DFT results

At the r2SCAN level, ilmenite CoMnO₃ shows an atomic volume of 9.5 Å^3/atom.
At the r²SCAN+U level, TbMnO4 (space group I41/amd) (remark: 4f levels left out) shows a calculated minimum vertical gap between the valence and conduction bands of 1.87 eV.
According to HSE06, SmSCl (space group No. 59) (remark: 4f levels left out) has a calculated minimum vertical gap between the valence and conduction bands of 3.59 eV.
According to PBE, AgCuO₂ (space group No. 53) has a ρ_calc of 6.49 g cm⁻³, a decomposition energy (negative if stable) of 25 meV atom⁻¹, a cohesive energy E_c of 3.41 eV/atom and an electronic DOS g(E_F) of 0.52 per eV per atom.
According to PBE, NdFe₂SiC (space group No. 63) has an elastic shear modulus of 58 GPa and a modulus of elasticity of 153 GPa.
According to r2SCAN, PdF4 (space group Cmce) has a ρ_calc of 4.93 g cm⁻³, a cohesive energy E_c of 2.80 eV/atom and an electronic DOS g(E_F) of 0.33 per eV per atom.
At the HSE06 level, NaInTe₂ (space group No. 140) shows a calculated E_g of 1.38 eV.
According to r²SCAN+U+rVV10, CsMo₂I₂Br₅ (space group No. 122) has a total magnetic moment per atom of 0.00 μB per atom.
According to HSE06, PdIn₂S₄ (space group No. 87) has a calculated minimum vertical gap between the valence and conduction bands of 2.98 eV.
At the PBE level, LaAu₂ (space group No. 227) shows an atomic volume of 23.0 Å^3/atom.
According to r²SCAN+D4, B₂P₆S₁₂ (space group No. 2) has a total magnetic moment per atom of 0.00 μB per atom.
At the r2SCAN level, SrYCuCoO₅ (space group No. 99) shows a largest atom-resolved magnetic moment of 2.57 μ_B, a saturation magnetisation μ_0M_s of 0.00 T and an E(lowest non-FM order) − E(FM) of -191 meV per magnetic atom.
According to PBEsol+DMFT at 600 K with a fixed double counting, ZrVAs (space group Pnma) (double counting: fixed, kelvin: 600) has a magnetic-ion contribution to the states at the poorer edge of the DMFT gap (0 if there is no gap or a wide band sets it) of 0.0 %.
At the r²SCAN+rVV10 level, Na₂(OH)₂·3H₂O (space group No. 35) shows a ρ_calc of 1.83 g cm⁻³, a decomposition energy (negative if stable) of 44 meV atom⁻¹ and a cohesive energy E_c of 3.56 eV/atom.
According to r2SCAN, tavorite LiNi(SO₄)F has a gravimetric energy density as a cathode for Li-ion batteries of 753 Wh/kg.
According to r²SCAN+rVV10, ZnBe2MoN4 (space group I-4) has a ρ_calc of 5.02 g cm⁻³ and a cohesive energy E_c of 5.07 eV/atom.